At the PBEsol level, OsFeSrO₆ [P312] (remark: doubtful) shows a net spin moment of 0.00 μB/atom.
According to MS-B86bl, ordered YMn₂Sn₀.₅Si₁.₅ [Amm2] has a net spin moment of 0.86 μB/atom.
At the mBEEF level, Ni₂Co [I4/mmm] shows a net spin moment of 1.07 μB/atom.
According to HSE06, FeScO₃ [R3̄c] has a net spin moment of 1.00 μB/atom.
At the PBEsol+SOC level, Fe3PbGe2 [P-6m2] (on the lattice of Fe3Sn2Pb) shows a net spin moment of 1.20 μB/atom.
At the r²SCAN level, magnetite (Fe3O4) [Fd-3m] (+3% uniaxial strain along [001]) shows a net spin moment of 2.00 μB/atom. In the lab, unstrained Fe3O4 (magnetite, Fd-3m) shows a saturation moment per atom of 0.586 μB (0 K).
At the LDA level, FeNi₃ [I4/mmm] shows a net spin moment of 1.15 μB/atom. Experimentally, FeNi3 (Cu3Au type, Pm-3m) has a saturation moment per atom of 1.2 μB (ordered, approximate).
According to TM, Mn₂CaAs₂ [P3̄m1] (remark: not the ground state) has a net spin moment of 1.08 μB/atom.
According to WC, infinite-layer FeCaO₂ [P4/mmm] has a net spin moment of 0.76 μB/atom.
At the r2SCAN+D3(BJ)-ATM level, ZnVO3 [Cmcm] shows a net spin moment of 0.20 μB/atom.
At the MGGAC level, Co2Ni3Ag [P4/mmm] shows a net spin moment of 0.97 μB/atom.
At the PBEsol level, EuMg₂As₂ [P3̄m1] (-1.5% biaxial strain in the (0001) plane) shows a net spin moment of 1.40 μB/atom.
According to r²SCAN, antiperovskite HgMn₃N [Pm3̄m] (remark: not the ground state) has a net spin moment of 2.14 μB/atom.
At the r²SCAN level, MnNaSb [P4/nmm] (remark: not the ground state) shows a net spin moment of 1.66 μB/atom.
According to HSE06, L12 Pt3Ni [Pm-3m] (+4.5% shear strain between [110] and [001]) (remark: doubtful) has a net spin moment of 0.49 μB/atom.
According to PBEsol, ScZrCo2 [Cmmm] (remark: doubtful: two programs disagree under PBEsol) has a net spin moment of 0.24 μB/atom.
According to r²SCAN, Ni₈PtPdCo₂ [C2/m] has a net spin moment of 0.90 μB/atom.
According to LAK, Ni₄HgCa [F4̄3m] has a net spin moment of 0.26 μB/atom.
According to HSE12s, Sc6TaVO2 [Fm-3m] has a net spin moment of 0.22 μB/atom.
At the LDA level, CdMn₃N [Pm3̄m] (remark: not the ground state) shows a net spin moment of 0.73 μB/atom.
According to r²SCAN, Bi₂MnTiBaO [Pmmm] (remark: doubtful) has a net spin moment of 0.52 μB/atom.
According to LDA+U, Cu₄PdEr [F4̄3m] (remark: doubtful: the run may have ended in a false, metastable or unconverged electronic or spin state) has a net spin moment of 0.07 μB/atom.
At the r²SCAN level, Al₄Fe₆MnHf [C2/m] (remark: doubtful: it relaxed to a cell whose proportions differ from the given one's by over 8%) shows a net spin moment of 1.23 μB/atom.
At the rev-vdW-DF2 level, Co₃Mg₂As [R3̄m] shows a net spin moment of 0.33 μB/atom.
According to r²SCAN, FeC2N2Se2 [C2/m] (remark: not the ground state) has a net spin moment of 0.57 μB/atom.
At the PBEsol level, NiTlF₆ [R3̄] shows a net spin moment of 0.12 μB/atom.
According to r²SCAN, TiCrNaS₄ [Cm] (at 2.5 GPa) has a net spin moment of 0.43 μB/atom.
According to SCAN, Fe₂P₂O₇ [C2/m] has a net spin moment of 0.73 μB/atom.
According to PBEsol, Cu₂LuO₄ [I4₁/a] has a net spin moment of 0.12 μB/atom.
According to r²SCAN, ZnNi2Sb [Fm-3m] (on the lattice of MgNi2Sb) has a net spin moment of 0.00 μB/atom.
According to HSE06, Ag₃Mn₃O₄ [R3̄m] (remark: not the ground state) has a net spin moment of 1.40 μB/atom.
According to r²SCAN, Cu₄RuTi₃ [P4/mmm] has a net spin moment of 0.02 μB/atom.